Calculated properties

| crystal | symmetry | theory | remark | result |
|---|---|---|---|---|
| rhombohedral YInO₃ | No. 155 | MACE-MPA-0+D3(BJ) (machine-learned potential) | - | elastic modulus C44 57.70 GPa; ν (Hill average) 0.334; v_L (polycrystal) 6.112 km/s; v_t (polycrystal) 3.049 km/s; elastic-constant Debye temperature T_D 423.0 K |
| rhombohedral InAlO₃ | No. 155 | MACE-MPA-0 (machine-learned potential) | - | elastic modulus C44 79.93 GPa; frequency of the highest optical mode at Γ in the computed cell 654.6 1/cm; ν (Hill average) 0.299; v_L (polycrystal) 7.199 km/s; v_t (polycrystal) 3.855 km/s; elastic-constant Debye temperature T_D 579.1 K |
| trigonal ZnSiN₂ | No. 156 | PET-MAD-S 1.6 (machine-learned potential) | - | elastic modulus C44 83.00 GPa |
| rhombohedral Pb₆SnS₇ | No. 166 | PET-MAD-S 1.6 (machine-learned potential) | - | elastic modulus C44 42.11 GPa; ν (Hill average) 0.289 |
| rhombohedral GaScO₃ | No. 148 | MACE-MPA-0+D3(BJ) (machine-learned potential) | - | elastic modulus C44 78.43 GPa; ν (Hill average) 0.322; v_L (polycrystal) 7.635 km/s; v_t (polycrystal) 3.915 km/s; elastic-constant Debye temperature T_D 590.5 K |
| tetragonal MgHg₄S₅ | No. 119 | MACE-MPA-0 (machine-learned potential) | - | elastic modulus C44 24.62 GPa |
| Pb4S2SeTe | R3m | PET-OMAD-S (machine-learned potential) | - | elastic modulus C44 43.46 GPa; ν (Hill average) 0.287; v_L (polycrystal) 3.158 km/s; v_t (polycrystal) 1.725 km/s; elastic-constant Debye temperature T_D 188.2 K |
| trigonal TiTa₂AlC₂ | No. 156 | PET-MAD-S 1.6 (machine-learned potential) | - | elastic modulus C44 144.3 GPa; ν (Hill average) 0.198 |
| rhombohedral ZnGeN₂ | No. 160 | PBEsol | - | elastic modulus C44 70.27 GPa |
| tetragonal Ti₂TaWN₂ | No. 99 | PET-MAD-S 1.6 (machine-learned potential) | - | elastic modulus C44 105.2 GPa |
| rhombohedral Ni₃Al₄ | No. 166 | EAM (force field) | doubtful: it relaxed to a cell whose proportions differ from the given one's by over 8% | elastic modulus C44 34.35 GPa; ν (Hill average) 0.301 |
| trigonal MgCdZnO₃ | No. 156 | SevenNet-0 (machine-learned potential) | - | elastic modulus C44 45.15 GPa |
| rhombohedral Li₄Mg₂AuGa | No. 160 | SevenNet-l3i5 (machine-learned potential) | - | elastic modulus C44 10.49 GPa |
| rhombohedral InScZnO₄ | No. 160 | SevenNet-0 (machine-learned potential) | - | elastic modulus C44 46.57 GPa |
| rhombohedral MgCdZn₂O₄ | No. 160 | MACE-MPA-0 (machine-learned potential) | - | elastic modulus C44 28.21 GPa; ν (Hill average) 0.353 |
| Pb5S3Te2 | R-3m | MACE-MPA-0 (machine-learned potential) | - | elastic modulus C44 31.76 GPa |